{"formula": "CdHgTeS", "sg": "Pna2_1", "xc": "G0W0 from r2SCAN (with r2SCAN's spin-orbit coupling added)", "smallest direct bandgap in single-shot GW (G₀W₀) with spin–orbit effects [eV]": 1.00, "smallest vertical gap minus band gap by single-shot GW including spin-orbit effects [eV]": 0.00}
{"formula": "CaZnSiO4·H2O", "sg": "Cc", "xc": "G0W0 from r2SCAN (with r2SCAN's spin-orbit coupling added)", "smallest direct bandgap in single-shot GW (G₀W₀) with spin–orbit effects [eV]": 6.83, "smallest vertical gap minus band gap by single-shot GW including spin-orbit effects [eV]": 0.00}
{"formula": "Al2ZnSe4", "sg": "I-4", "xc": "G0W0 from r2SCAN (with r2SCAN's spin-orbit coupling added)", "smallest direct bandgap in single-shot GW (G₀W₀) with spin–orbit effects [eV]": 3.85, "smallest vertical gap minus band gap by single-shot GW including spin-orbit effects [eV]": 0.00}
{"formula": "PbCN2", "sg": "Pnma", "xc": "G0W0 from r2SCAN (with r2SCAN's spin-orbit coupling added)", "smallest direct bandgap in single-shot GW (G₀W₀) with spin–orbit effects [eV]": 3.10, "smallest vertical gap minus band gap by single-shot GW including spin-orbit effects [eV]": 0.30}
{"formula": "Sr3Ga2P4", "sg": "C2/c", "xc": "G0W0 from r2SCAN (with r2SCAN's spin-orbit coupling added)", "smallest direct bandgap in single-shot GW (G₀W₀) with spin–orbit effects [eV]": 2.13, "smallest vertical gap minus band gap by single-shot GW including spin-orbit effects [eV]": 0.10}
{"formula": "Bi2O2(SO4)", "sg": "C2/c", "xc": "G0W0 from r2SCAN (with r2SCAN's spin-orbit coupling added)", "smallest direct bandgap in single-shot GW (G₀W₀) with spin–orbit effects [eV]": 4.35, "smallest vertical gap minus band gap by single-shot GW including spin-orbit effects [eV]": 0.40}
{"formula": "AlSiSe", "sg": "R-3m", "xc": "G0W0 from r2SCAN (with r2SCAN's spin-orbit coupling added)", "smallest direct bandgap in single-shot GW (G₀W₀) with spin–orbit effects [eV]": 2.86, "smallest vertical gap minus band gap by single-shot GW including spin-orbit effects [eV]": 0.66}
{"formula": "monoclinic NbAlO4", "sg": "C2/m", "xc": "G0W0 from r2SCAN (with r2SCAN's spin-orbit coupling added)", "smallest direct bandgap in single-shot GW (G₀W₀) with spin–orbit effects [eV]": 5.67, "smallest vertical gap minus band gap by single-shot GW including spin-orbit effects [eV]": 0.24}